Simulation summary

When the reaction Ga(tfac)* + 2 F* → Ga vacancy + GaF2(tfac)(g) (tfac = trifluoroacetylacetonate) at a top Ga atom (originally bonded to 3 F and 2 O) on β-Ga2O3(010) slab with a fluorinated surface holding 11.6 F per nm² (surface unit cell of 1.37 nm²) is calculated with rev-vdW-DF2//r2SCAN+rVV10 (remark: not checked against measurements; a state may be metastable; the surface is metastable, as it has a lower form), the energy change on desorption of the etch product is 3.82 eV. We ran rev-vdW-DF2//r2SCAN+rVV10 on the reaction Ni(OCH3)2* → Ni vacancy + Ni(OCH3)2(g) at a top Ni atom (originally bonded to 5 Cl) on (10-14) facet of NiCl2 (surface unit cell of 1.44 nm²) (remark: not checked against measurements; its electronic state is in doubt) and found that its energy change on desorption of the etch product is 2.95 eV. We ran HSE06-D3(BJ)//r2SCAN+rVV10 on the reaction HfH2* + 2 F* → Hf vacancy + HfH2F2(g) at a top Hf atom (originally bonded to 5 F and 1 O) on amorphous HfO2 with 6.7 F/nm² (surface unit cell of 1.19 nm²) (remark: not checked against measurements; one patch of a glass that a learned potential made; the surface is metastable, as it has a lower form) and found that its energy change on desorption of the etch product is 4.36 eV. When the reaction ZrBr2* + 2 F* → Zr vacancy + ZrF2Br2(g) at a top Zr atom (originally bonded to 6 F) on β-ZrF4(100) (1.54 nm² cell) is calculated with r2SCAN+rVV10 (remark: not checked against measurements; a state may be metastable), the energy change on desorption of the etch product is 3.22 eV. When the reaction Al(DME)* + 3 F* → Al vacancy + AlF3(DME)(g) (DME = 1,2-dimethoxyethane) at a top Al atom (originally bonded to 3 O and 3 F) on fluorinated (0001)-oriented alpha-phase Al2O3, fluorine areal density 15.3×10¹⁴ cm⁻² (surface unit cell of 1.37 nm²) is calculated with ωB97M-V//r2SCAN+rVV10 (remark: not checked against measurements; a state may be metastable), the energy change on desorption of the etch product is 2.95 eV. We ran rev-vdW-DF2//r2SCAN+rVV10 on the reaction CoH2* → Co vacancy + CoH2(g) at a top Co atom (originally bonded to 5 Cl) on (10-14) facet of CoCl2 (surface unit cell of 1.49 nm²) (remark: not checked against measurements; a state may be metastable; includes a rearrangement of the surface; its electronic state is in doubt) and found that its energy change on desorption of the etch product is 3.33 eV. We ran HSE06-D3(BJ)//r2SCAN+rVV10 on the reaction Zr(OiPr)3* + F* → Zr vacancy + ZrF(OiPr)3(g) at a top Zr atom (originally bonded to 6 F) on (100) crystal plane of beta-phase ZrF4, as a surface (surface unit cell of 1.54 nm²) (remark: not checked against measurements; a state may be metastable) and found that its energy change on desorption of the etch product is 3.60 eV. When the reaction Zr(hfac)4* → Zr vacancy + Zr(hfac)4(g) at a top Zr atom (originally bonded to already come out onto the surface, 6.4 Å from its site, and has 6 F) on ZrO2(-111) (monoclinic, fluorinated surface, 18.0 F/nm²) (reconstructed surface, 1.33 nm² cell) is calculated with RPBE//r2SCAN+rVV10 (remark: not checked against measurements; crowded by its periodic images; the surface has many rebuilt forms, and lower ones may exist; the surface is metastable, as it has a lower form), the energy change on desorption of the etch product is -2.92 eV. When the reaction Hf(acnac)2* + 2 F* → Hf vacancy + HfF2(acnac)2(g) (acnac = 4-iminopent-2-en-2-olate) at a top Hf atom (originally bonded to 6 F) on (100) facet of HfF4 (surface unit cell of 1.52 nm²) is calculated with HSE06-D3(BJ)//r2SCAN+rVV10 (remark: not checked against measurements; a state may be metastable), the energy change on desorption of the etch product is 3.66 eV. When the reaction La(CH3)* + 2 F* → La vacancy + LaF2(CH3)(g) at a top La atom (originally bonded to 9 F) on (0001) facet of LaF3 (surface unit cell of 1.33 nm²) is calculated with ωB97M-V//r2SCAN+rVV10 (remark: not checked against measurements), the energy change on desorption of the etch product is 6.36 eV. When the reaction YCl3* → Y vacancy + YCl3(g) at a top Y atom (originally bonded to 8 F) on (010) facet of YF3 (surface unit cell of 1.66 nm²) is calculated with r2SCAN+rVV10 (remark: not checked against measurements), the energy change on desorption of the etch product is 6.31 eV. We ran HSE06-D3(BJ)//r2SCAN+rVV10 on the reaction Sc(CH3)* + 2 F* → Sc vacancy + ScF2(CH3)(g) at a top Sc atom (originally bonded to 6 F) on ScF3(100) at its sixfold site (1.62 nm² cell) (remark: not checked against measurements; includes a rearrangement of the surface; the vacancy's form may be peculiar to r2SCAN+rVV10) and found that its energy change on desorption of the etch product is 5.06 eV. We ran HSE06-D3(BJ)//r2SCAN+rVV10 on the reaction Zn(HCOO)2* + 2 H* (on O) → Zn vacancy holding 2 H + Zn(HCOO)2(g) at a top Zn atom (originally bonded to 3 O) on bare wurtzite ZnO(10-10) (1.34 nm² cell) (remark: not checked against measurements; a state may be metastable) and found that its energy change on desorption of the etch product is 3.72 eV. We ran RPBE//r2SCAN+rVV10 on the reaction Mg(acac)2* → Mg vacancy + Mg(acac)2(g) at a top Mg atom (originally bonded to 5 Cl) on MgCl2(10-14) (1.56 nm² cell) (remark: not checked against measurements) and found that its energy change on desorption of the etch product is 0.13 eV. When the reaction Ga(CH3)* + 2 F* → Ga vacancy + GaF2(CH3)(g) at a top Ga atom (originally bonded to 5 F) on 5-fold site on the GaF3(01-12) surface (surface unit cell of 2.01 nm²) is calculated with RPBE//r2SCAN+rVV10 (remark: not checked against measurements; a state may be metastable), the energy change on desorption of the etch product is 1.10 eV. We ran RPBE//r2SCAN+rVV10 on the reaction AlBr3* → Al vacancy + AlBr3(g) at a top Al atom (originally bonded to 5 F) on α-AlF3(01-12) at its fivefold-coordinated site (surface unit cell of 1.92 nm²) (remark: not checked against measurements; a state may be metastable) and found that its energy change on desorption of the etch product is 0.97 eV.